With r2SCAN meta-GGA, we obtain for Ba2SrHf3O9 in Cmmm a calculated bandgap of 4.23 eV.